Calculated properties

non-polar orthorhombic (Pbcn) HfO2 with Zr on 25% of the cation sites, with the dopants filling adjacent cation planes in turn, normal to the polar phase's a axis, unstrained Hf₂₄Zr₈O₆₄ supercell by PBEsol → smallest of the three pseudocubic lattice parameters 4.924 Å, intermediate edge length of the pseudocubic cell 5.200 Å, longest pseudocubic axis 5.709 Å
HfO₂:La,Ta (3.12 and 3.12 cat%, respectively) in the monoclinic P21/c phase, fully relaxed, single Hf₃₀LaTaO₆₄ SQS by PBEsol (remark: not checked against measurements) → smallest of the three pseudocubic lattice parameters 5.114 Å, intermediate edge length of the pseudocubic cell 5.191 Å, longest pseudocubic axis 5.278 Å
Hf₀.₅Zr₀.₅O₂:La,Ta (6.25 and 6.25 cat%, respectively) in the monoclinic P21/c phase, film constrained in plane to the (001) net of the polar phase, biaxially strained by -2%, own lowest-energy orientation, alloy modeled by one Hf₁₄Zr₁₄La₂Ta₂O₆₄ SQS by r²SCAN+rVV10 (remark: not checked against measurements) → smallest of the three pseudocubic lattice parameters 4.977 Å, intermediate edge length of the pseudocubic cell 5.167 Å, longest pseudocubic axis 5.415 Å
monoclinic (P21/c) ZrO2 with Y on 12.5% of the cation sites and compensating vacancies on 3.12% of the O sites, with the dopants filling adjacent cation planes in turn, normal to the polar phase's b axis, stress-free, Zr28Y4O62 cell by LDA → smallest of the three pseudocubic lattice parameters 5.135 Å, intermediate edge length of the pseudocubic cell 5.196 Å, longest pseudocubic axis 5.255 Å
tetragonal (P42/nmc) ZrO₂:Lu with Lu at a cation-site fraction of 12.5% and compensating V_O at an O-site fraction of 3.12%, fully relaxed, single Zr₂₈Lu₄O₆₂ SQS by HSE06 (remark: not checked against measurements) → smallest of the three pseudocubic lattice parameters 5.105 Å, intermediate edge length of the pseudocubic cell 5.110 Å, longest pseudocubic axis 5.152 Å
tetragonal (P42/nmc) Hf₀.₅Zr₀.₅O₂:Lu with Lu at a cation-site fraction of 6.25% and compensating V_O at an O-site fraction of 1.56%, fully relaxed, single Hf₁₅Zr₁₅Lu₂O₆₃ SQS by LDA (remark: not checked against measurements) → smallest of the three pseudocubic lattice parameters 5.027 Å, intermediate edge length of the pseudocubic cell 5.034 Å, longest pseudocubic axis 5.086 Å
Sr-doped antipolar orthorhombic Pbca ZrO₂ with 3.12% Sr on the cation sites and 1.56% charge-compensating O vacancies on the O sites, film constrained in plane to the (001) net of the polar phase, biaxially strained by +2%, own lowest-energy orientation, alloy modeled by one Zr₃₁SrO₆₃ SQS by r²SCAN+rVV10 (remark: not checked against measurements) → smallest of the three pseudocubic lattice parameters 4.968 Å, intermediate edge length of the pseudocubic cell 5.167 Å, longest pseudocubic axis 5.387 Å
monoclinic (P21/c) ZrO2 with Sc on 6.25% of the cation sites and compensating vacancies on 1.56% of the O sites, clamped to the polar phase's (001) plane at +2% biaxial strain, in its own lowest orientation, one quasi-random Zr30Sc2O63 cell by PBEsol (remark: not checked against measurements) → smallest of the three pseudocubic lattice parameters 5.147 Å, intermediate edge length of the pseudocubic cell 5.151 Å, longest pseudocubic axis 5.351 Å
antipolar orthorhombic (Pbca) ZrO2 with Al on 6.25% of the cation sites and compensating vacancies on 1.56% of the O sites, clamped to the polar phase's (111) plane at -1% biaxial strain, in its own lowest orientation, one quasi-random Zr30Al2O63 cell by LDA (remark: not checked against measurements) → smallest of the three pseudocubic lattice parameters 4.981 Å, intermediate edge length of the pseudocubic cell 5.016 Å, longest pseudocubic axis 5.158 Å
tetragonal (P42/nmc) HfO₂:In with In at a cation-site fraction of 6.25% and compensating V_O at an O-site fraction of 1.56%, film constrained in plane to the (111) net of the polar phase, biaxially strained by -2%, own lowest-energy orientation, alloy modeled by one Hf₃₀In₂O₆₃ SQS by PBEsol (remark: not checked against measurements; the tetragonal cell is distorted, and is tetragonal only on average) → smallest of the three pseudocubic lattice parameters 5.116 Å, intermediate edge length of the pseudocubic cell 5.119 Å, longest pseudocubic axis 5.258 Å
tetragonal (P42/nmc) ZrO2 with Si on 18.8% of the cation sites, stress-free, one quasi-random Zr26Si6O64 cell by PBEsol (remark: not checked against measurements; the tetragonal cell is distorted, and is tetragonal only on average) → smallest of the three pseudocubic lattice parameters 4.994 Å, intermediate edge length of the pseudocubic cell 5.020 Å, longest pseudocubic axis 5.221 Å
aluminum-doped Hf₀.₅Zr₀.₅O₂ in the polar Pca2_1 phase, Al on 6.25% of cation sites with compensating V_O on 1.56% of O sites, film constrained in plane to the (111) net of the polar phase, biaxially strained by 0%, own lowest-energy orientation, alloy modeled by one Hf₁₅Zr₁₅Al₂O₆₃ SQS by r2SCAN (remark: not checked against measurements) → smallest of the three pseudocubic lattice parameters 5.032 Å, intermediate edge length of the pseudocubic cell 5.058 Å, longest pseudocubic axis 5.266 Å
HfO₂:Al (6.25 cat%) in the monoclinic P21/c phase with compensating V_O on 1.56% of sites, film constrained in plane to the (111) net of the polar phase, biaxially strained by +2%, own lowest-energy orientation, alloy modeled by one Hf₃₀Al₂O₆₃ SQS by r2SCAN (remark: not checked against measurements) → smallest of the three pseudocubic lattice parameters 4.944 Å, intermediate edge length of the pseudocubic cell 5.119 Å, longest pseudocubic axis 5.265 Å
ZrO₂ in the tetragonal P42/nmc phase with 6.25% titanium substitution on the cation sublattice, film constrained in plane to the (111) net of the polar phase, biaxially strained by -1%, own lowest-energy orientation, alloy modeled by one Zr₃₀Ti₂O₆₄ SQS by PBEsol (remark: not checked against measurements) → smallest of the three pseudocubic lattice parameters 5.053 Å, intermediate edge length of the pseudocubic cell 5.056 Å, longest pseudocubic axis 5.204 Å
tetragonal (P42/nmc) Hf₀.₅Zr₀.₅O₂:Cr with Cr at a cation-site fraction of 18.8% and compensating V_O at an O-site fraction of 4.69%, fully relaxed, single Hf₁₃Zr₁₃Cr₆O₆₁ SQS by HSE06 (remark: not checked against measurements; the tetragonal cell is distorted, and is tetragonal only on average) → smallest of the three pseudocubic lattice parameters 5.045 Å, intermediate edge length of the pseudocubic cell 5.053 Å, longest pseudocubic axis 5.187 Å
P21/c Hf₀.₅Zr₀.₅O₂ co-doped with 3.12% Gd and 3.12% Ga on the cation sublattice, charge-compensated by vacancies on 1.56% of O sites, fully relaxed, single Hf₁₅Zr₁₅GdGaO₆₃ SQS by LDA (remark: not checked against measurements) → smallest of the three pseudocubic lattice parameters 5.077 Å, intermediate edge length of the pseudocubic cell 5.158 Å, longest pseudocubic axis 5.235 Å
antipolar orthorhombic (Pbca) ZrO2 with uncompensated vacancies on 6.25% of the O sites, stress-free, Zr32O60 cell by LDA (remark: not checked against measurements) → smallest of the three pseudocubic lattice parameters 4.980 Å, intermediate edge length of the pseudocubic cell 4.990 Å, longest pseudocubic axis 5.214 Å
Ge-doped polar orthorhombic ZrO₂ (Pca2₁) with Ge on 6.25% of cation sites, film constrained in plane to the (001) net of the polar phase, biaxially strained by +3%, own lowest-energy orientation, alloy modeled by one Zr₃₀Ge₂O₆₄ SQS by LDA (remark: not checked against measurements) → smallest of the three pseudocubic lattice parameters 4.900 Å, intermediate edge length of the pseudocubic cell 5.148 Å, longest pseudocubic axis 5.385 Å
Cd-doped antipolar orthorhombic Pbca HfO₂ with 6.25% Cd on the cation sites and 3.12% charge-compensating O vacancies on the O sites, fully relaxed, single Hf₃₀Cd₂O₆₂ SQS by LDA (remark: not checked against measurements) → smallest of the three pseudocubic lattice parameters 4.942 Å, intermediate edge length of the pseudocubic cell 5.037 Å, longest pseudocubic axis 5.187 Å
nitrogen-doped ZrO₂, monoclinic P21/c polymorph, 3.12% anion-site substitution, 1.56% of O sites vacant as compensation, lattice-matched to the (001) plane of the polar phase at -2% biaxial strain, in its own lowest-energy orientation, Zr₃₂O₆₁N₂ supercell by r²SCAN+rVV10 (remark: not checked against measurements) → smallest of the three pseudocubic lattice parameters 4.963 Å, intermediate edge length of the pseudocubic cell 5.161 Å, longest pseudocubic axis 5.384 Å
Gd/Ga co-doped Hf₀.₅Zr₀.₅O₂ (6.25/6.25 cat.%, antipolar o-phase, Pbca) with 3.12% of its O sites vacant for charge balance, fully relaxed, single Hf₁₄Zr₁₄Gd₂Ga₂O₆₂ SQS by PBEsol (remark: not checked against measurements) → smallest of the three pseudocubic lattice parameters 5.031 Å, intermediate edge length of the pseudocubic cell 5.091 Å, longest pseudocubic axis 5.230 Å
Fe-doped antipolar orthorhombic Pbca Hf₀.₅Zr₀.₅O₂ with 6.25% Fe on the cation sites and 1.56% charge-compensating O vacancies on the O sites, fully relaxed, single Hf₁₅Zr₁₅Fe₂O₆₃ SQS by LDA (remark: not checked against measurements) → smallest of the three pseudocubic lattice parameters 4.961 Å, intermediate edge length of the pseudocubic cell 5.018 Å, longest pseudocubic axis 5.175 Å
Y/Si co-doped ZrO₂ (12.5/6.25 cat.%, antipolar o-phase, Pbca) with 3.12% of its O sites vacant for charge balance, fully relaxed, single Zr₂₆Y₄Si₂O₆₂ SQS by PBEsol (remark: not checked against measurements) → smallest of the three pseudocubic lattice parameters 5.066 Å, intermediate edge length of the pseudocubic cell 5.112 Å, longest pseudocubic axis 5.239 Å
monoclinic ZrO₂, space group P21/c, with Te substituted on 3.12% of the cation sublattice, fully relaxed, single Zr₃₁TeO₆₄ SQS by PBEsol (remark: not checked against measurements) → smallest of the three pseudocubic lattice parameters 5.138 Å, intermediate edge length of the pseudocubic cell 5.213 Å, longest pseudocubic axis 5.311 Å